r²SCAN+rVV10 predicts that HNMe2 adsorbed on α-cristobalite SiO2(101) with 4.9 Si-CH3 per nm² (coverage 0.61 per nm², intact) has a net charge of the adsorbed species by Bader partitioning of 0.01 e and a change in vacuum level on adsorption of 0.03 eV.
LAK on r²SCAN geometries predicts that an O atom (bonded to 3 In at 2.07 to 2.16 Å) in In-Ga-Zn oxide (amorphous, 2:1:2 metal atomic ratio) (pristine, quenched model 2) (remark: such values missed their lab check; a learned potential made the glass) has a ¹⁷O NMR quadrupolar coupling parameter C_Q of 4.38 MHz.
detailed balance with unit sticking on rev-vdW-DF2 predicts that adsorbed SiF2I2 on Si-terminated C54-TiSi2(111) (remark: this method missed its lab check on binding energies) has a base-10 logarithm of the desorption rate constant in s⁻¹ at 200 °C of 12.8, a base-10 logarithm of the desorption rate constant in s⁻¹ at 300 °C of 13.4 and a base-10 logarithm of the desorption rate constant in s⁻¹ at 400 °C of 13.8.
r²SCAN + transition-state theory predicts that interstitial H in amorphous Ga-Zn oxide (Ga:Zn = 1:2) (156-atom sample no. 2) (remark: a learned potential made the glass; not checked against measurements) has a ratio of proton to deuteron diffusivity at 100 °C of 2.1, a ratio of proton to deuteron diffusivity at 200 °C of 1.8, a ratio of proton to deuteron diffusivity at 300 °C of 1.6 and a ratio of proton to deuteron diffusivity at 400 °C of 1.5.
scalar-relativistic r²SCAN predicts that the calcium–indium neutral-atom pair in isolation (classical trajectories on the repulsive branch of the lowest potential curve found, Ca impinging on stationary In, laboratory impact energy) (remark: not checked against measurements) has a nuclear stopping cross-section ε_n at an incident energy of 135 eV of 236 eV Å², a nuclear stopping cross-section ε_n at an incident energy of 405 eV of 414 eV Å², a nuclear stopping cross-section ε_n at an incident energy of 1349 eV of 724 eV Å² and a nuclear stopping cross-section ε_n at an incident energy of 4047 eV of 1090 eV Å².
transition-state theory on r²SCAN+rVV10 (no better than guessing on published processes) predicts that the initial uptake of tricarbonyl(trimethylenemethane)ruthenium after the inhibitor acetic acid (100 Pa; a full layer wherever it stays) on clean W(110) vs. amorphous SiO2 with 4.1 OH/nm² (gas-phase precursor at a pressure of 10 Pa) (remark: this method missed its lab check on sticking probabilities; first steps on ideal surfaces, not a film's selectivity; one patch of a glass that a learned potential made; the reference surface relaxed to a lower form; the slab has a lower form; this approach missed its lab check on selectivity; uptake on SiO2 may be too high; uptake on W(110) is rough) has a lg of the substrate-to-substrate uptake rate ratio, W(110) divided by SiO2, T = 150 °C of -1.1 and a lg of the substrate-to-substrate uptake rate ratio, W(110) divided by SiO2, T = 250 °C of -1.2.
transition-state theory on ωB97M-V//r²SCAN+rVV10 gives the reaction WF5* + H2 → WHF4* + HF on amorphous Al2O3 surface of 7.2 OH/nm² carrying the O-WF5* product of the WF6 step O-H* + WF6 → O-WF5* + HF (at a gas pressure of 10 Pa, in a 1.11 nm² simulation cell) (remark: not checked against measurements; one patch of a glass that a learned potential made; the precursor's own reaction is doubtful; the slab has a lower form) a log10 of the net rate per site in s⁻¹ at 150 °C, ignoring competing reactions of -18.1, a log10 of the net rate per site in s⁻¹ at 250 °C, ignoring competing reactions of -14.2, a log10 of the net rate per site in s⁻¹ at 350 °C, ignoring competing reactions of -11.6 and a log10 of the net rate per site in s⁻¹ at 450 °C, ignoring competing reactions of -9.7.
ωB97M-V/SMD//B3LYP-D4 with no outer waters gives aqueous [Mn(NO3)(H2O)5]⁺ (octahedral, sextet, ligand bound by 1 O; ligand, in any protonation state: nitrate) a Wiberg bond index between Mn and the ligand O atom of 0.15, a smallest WBI between Mn and a coordinated water molecule of 0.15 and a max Wiberg BO for Mn–aqua bonds of 0.16.
r²SCAN-D4/SMD//B3LYP-D4 predicts that the Si(OH)3-N(SiH3)2 + HF reaction in water (Si–N bond breaking, silicon nitride cluster model) (associative attack at 1 molar etchant, with 3 more water molecules included explicitly) (remark: this method missed its lab check; the change with temperature is unreliable; ωB97M-V's Si-N barriers are far below those from measured etch rates) has a log₁₀(k_TST/s⁻¹) per bond (80 °C, [etchant] = 1 M) of 3.0.
LAK on r²SCAN geometries predicts that a Ga atom (bonded to 4 O; 3.21 Å from the defect) at interstitial H (charge +1; as a hydroxyl; nearest metals Zn at 2.5 Å, In at 2.6 Å, Zn at 2.6 Å, Ga at 2.7 Å and Zn at 2.9 Å) in low-density a-InGaZnO4 (ρ = 5.53 g/cm³) (remark: such values missed their lab check; a learned potential made the glass; the structure isn't a minimum in HSE06; includes a lasting rearrangement of the glass) has a ⁷¹Ga QCC (C_Q) of 15.8 MHz.
PBE0-D3(BJ) predicts that the gas-phase reaction AlMe2(NMe2) → AlHMe2 + MeN=CH2 (remark: not checked against measurements) has a ΔH_298K for the reaction of 197.1 kJ/mol and a molar reaction entropy Δ_rS_m at 298 K and 1 bar of 172 J/(mol K).
RPBE//rev-vdW-DF2 predicts that the reaction Ti(C2H5)Br3(a) → Ti(C2H4)Br3(a) + H(a) on Al-terminated γ-TiAl(110) (remark: further bonds break past the saddle) has an intrinsic activation energy of the surface step, from the adsorbed reactant of 0.91 eV.
ωB97M-V//r²SCAN+rVV10 gives adsorbed WOCl4 on an unsupported MoS2 monolayer (adsorbed without dissociation, 0.72/nm²) (remark: not checked against measurements) an adsorption energy, negative when adsorption is favourable of -0.65 eV.
r²SCAN ΔSCF on r²SCAN+rVV10 geometries predicts that a surface Ir atom (bonded to 9 Ir, and to Cl of the adsorbate; level with the adsorbate-free surface's top heavy atom; one of 4 alike) beside reacted BCl3 (split into BCl2 (on Ir) and Cl (on Ir)) on bare Ir(111) (coverage 0.98 per nm²) (remark: its lab check passed, but had no case like this; other products may be lower) has an Ir 4f7/2 binding energy (referenced to the Fermi level, calibrated to one measured line) of 60.47 eV, a XPS chemical shift of Ir 4f7/2 from the substrate component of -0.34 eV, an initial-state contribution to the substrate-referenced iridium 4f7/2 binding-energy shift of -0.34 eV and an Ir 4f7/2 core-level shift from the substrate line (final-state part only) of 0.00 eV.
r²SCAN-D4//PBE0-D3(BJ) predicts that the gas-phase reaction Sn(tBu)(NMe2)3 + HF → SnF(NMe2)3 + isobutane (remark: not checked against measurements) has a ΔH_298K for the reaction of -102.5 kJ/mol.
ωB97M-V//r²SCAN+rVV10 gives the ligand transfer O* + Hacac → O-H* + acac*, which hands acac to a top Hf atom (originally bonded to 6 O) on bare monoclinic HfO2(-111) (1.31 nm² cell) (remark: not checked against measurements) a pre-reaction adsorption energy, negative for a bound state of -1.86 eV, a reaction energy relative to the separated reactants of -2.80 eV and a reaction energy (from the separated reactants to the product, in the surface's lowest form found) of -3.03 eV.
rev-vdW-DF2 predicts that adsorbed CH3C(CH)NCH on Si-terminated CoSi2(111) has a shortest C–Si bond length between adsorbate and surface of 1.91 Å, a shortest C–Co bond length between adsorbate and surface of 2.03 Å, a shortest N–Si bond length between adsorbate and surface of 1.83 Å, a d_max(C-N) within the adsorbate of 1.47 Å and a longest C-C bond length in the adsorbate of 1.50 Å.
scalar-relativistic CCSD(T) predicts that the iodine–tungsten neutral-atom pair in isolation (head-on impact, CM-frame energies, lowest electronic state obtained) (remark: not checked against measurements) has a minimum interatomic separation R_min in a collision at 300 eV of 1.008 Å and a minimum interatomic separation R_min in a collision at 1000 eV of 0.752 Å.
HSE06-D3(BJ)//r²SCAN+rVV10 gives the reaction SiH4(g) + H* → SiH3* + H2(g) (exchange with a surface group; the molecule's Si atom gives one of its own H atoms to the leaving group, and takes the surface's) at a surface Si atom on Si(001) surface with a 2×1 surface unit cell and H termination (surface cell area 2.36 nm²) (remark: not checked against measurements) an adsorption energy prior to reaction, negative for binding of -0.30 eV, an E(separated products) − E(separated reactants) of -0.28 eV, an E_rxn with the gaseous product still adsorbed, relative to the separated reactants of -0.32 eV and an E_des (product) of 0.05 eV.
r²SCAN+rVV10//rev-vdW-DF2 predicts that HI(a) → H(a) + I(a) on the (0001) face of ruthenium precovered with iodine at 5.9 atoms/nm² (1.02 nm² surface supercell) (remark: the same calculation in rev-vdW-DF2 missed its lab check on clean surfaces' barriers; the clean surface's value is doubtful; the saddle is mainly another motion than the bond's breaking) has a transition-state energy relative to that on the clean surface, both referenced to the gas phase of 0.21 eV.
ωB97X-D3(BJ) predicts that gaseous Se(NMe2)⁺ (singlet, cation of: (dimethylamido)selenium) has a ZPE correction of 2.270 eV.
LDA gives the tetragonal (P42/nmc) phase of HfO2 doped with Ba on 3.12% of cation sites, with 1.56% of the O sites vacant for charge compensation (in-plane lattice fixed to the polar phase's (111) plane at -2% biaxial strain, most stable orientation of this phase, one Hf31BaO63 special quasirandom structure) (remark: the same calculation in r2SCAN+rVV10 missed its lab check; the tetragonal cell is distorted, and is tetragonal only on average) a ΔE relative to the polar Pca2_1 film of 23.8 meV per formula unit.
PBE0-D3(BJ) gives the gas-phase reaction WOCl4 + H2 → W(O)HCl3 + HCl (remark: not checked against measurements) an enthalpy of activation, ΔH‡, at T = 298 K for a single step, with separated reactants as the zero of enthalpy of 143.3 kJ/mol and a single-step activation entropy from isolated reactants at T = 298 K, p = 1 bar of -107 J/(mol K).
ωB97M-V//r²SCAN+rVV10 predicts that the reaction [C4H12NSi]* + Ru(tmm)(CO)3 → [C4H12NSi]Ru(tmm)(CO)2* + CO (Ru(tmm)(CO)3 = tricarbonyl(trimethylenemethane)ruthenium) at a full inhibitor layer of bis(dimethylamino)dimethylsilane (bound by SiMe2(NMe2)2 + H* → SiC4H12N* + C2H7N; 2.0 per nm²) on β-Si3N4(0001) slab carrying 6.0 OH and 6.0 NH surface groups per nm² (1.50 nm² surface unit cell) (remark: not checked against measurements; the slab has a lower form) has an energy change of reaction from isolated reactants to adsorbed products of 0.48 eV and an E(separated products) − E(separated reactants) of 0.62 eV.
RPBE//rev-vdW-DF2 gives an adlayer of CHC on Si-terminated NiSi2(111) (1.15 nm² cell) (remark: not checked against measurements; the surface itself rearranges; at best metastable in rev-vdW-DF2; lies above a mixture of thinner and denser layers in rev-vdW-DF2) an average formation energy per adsorbate at a coverage of 11.3 nm⁻², relative to gas-phase CH4 and H2 of 4.52 eV.
HSE06 gives zinc substituting for germanium in tetragonal GeO2 (ground-state structure at each charge state q) (remark: not checked against measurements) a (-/2-) double acceptor level above the valence band of 1.03 eV, a pressure dependence of the (-1/-2) level above E_V, d(E_T − E_V)/dP of 15 meV/GPa and a pressure dependence of the (-1/-2) level depth below E_C, d(E_C − E_T)/dP of 38 meV/GPa.
r²SCAN+rVV10 gives an O atom (in MoO2; bonded to Mo, and to 3 Co of the surface) of the adsorbed product of the step MoO2Cl* → MoO2* + Cl* (earlier: MoO2Cl2 dissociates at its bond to Cl) on bare Co(0001) (coverage 1.19 per nm²) (remark: the product may have lower forms) a bond length d(O-Mo) of 1.92 Å, a shortest O–Co_surf bond distance of 1.99 Å, a maximum O–Co bond distance to the substrate of 2.08 Å and a vertical offset Δz from the highest non-H atom of the pre-adsorption surface of 1.4 Å.
RPBE//rev-vdW-DF2 gives ZnF* → Zn* + F* on Mo(110) (remark: this method puts whole depositions too far uphill) a ΔE_r (each adsorbed species calculated separately) of -0.25 eV.
ωB97M-V/C-PCM//B3LYP-D4 predicts that the aqueous cleavage of the Si-O bond of Si(OH)3-OSiF3 (a cluster model of SiO2) by HF (3 further explicit waters, etchant at 1 mol/L, associative path) (remark: this method missed its lab check) has a complexation free energy at 25 °C (reactant complex minus separated reactants) of 26.7 kJ/mol, a G(TS1) − ΣG(isolated reactants) at 25 °C (Si–F bond formation and 2 H transfers) of 50.4 kJ/mol, a G_rel of the intermediate (adduct, 25 °C, separated reactants as reference) of 27.7 kJ/mol, a ΔG‡ of the second TS (Si–O scission with H transfer, 25 °C) measured from the separated reactants of 51.1 kJ/mol and a G(product complex) − G(separated reactants) at 25 °C of 7.6 kJ/mol.
transition-state theory on r²SCAN+rVV10 gives the reaction Si-F + HF → Si-F + HF of one molecule with one Si-F bond in fluorosilicate glass (SiOF) with 7% F (modelled as Si36F8O68) (at one 1.59 Å bond picked as typical, with the attacked Si bonded to 1 F and 3 O, and the leaving F to 1 Si) (remark: not checked against measurements; the glass is a bond-switching model; no tunnelling or back reaction) a log₁₀(k_0/s⁻¹) at 900 °C, with the zero-point term absorbed into the prefactor k_0 of 11.6.
PBEsol on r²SCAN geometries predicts that interstitial O (2.1 Å into the monoclinic HfO2(010) from the electrode's outer plane; nearest its centre are O at 0.0 Å, Hf at 2.0 Å and Ti at 2.1 Å) in a stack of TiN(001)–monoclinic HfO2(010)–TiN(001) sandwich structure (remark: atoms' shifts narrowly missed their lab check; one small model of the interface; the stack has a lower, rebuilt form; includes a wider rearrangement of the stack; atoms move off their sites) has a defect-induced initial-state N 1s core-level shift for one atom 2.8 Å from the defect center of 0.05 eV, a defect-induced initial-state N 1s core-level shift for one atom 2.9 Å from the defect center of -0.40 eV, a defect-induced initial-state N 1s core-level shift for one atom 3.0 Å from the defect center of 0.12 eV, a defect-induced initial-state O 1s core-level shift for one atom 3.0 Å from the defect center of -0.64 eV, a defect-induced initial-state N 1s core-level shift for one atom 3.1 Å from the defect center of -0.06 eV and a defect-induced initial-state O 1s core-level shift for one atom 3.2 Å from the defect center of -0.57 eV.
PBE0-D3(BJ)//ωB97X-D3(BJ) gives the gas-phase dissociative ionization e⁻ + CoMe → Co⁺ + CH3 + 2 e⁻ (remark: not checked against measurements; the double hybrid and the other functionals disagree) a 0 K thermochemical limit for the reaction of 9.97 eV.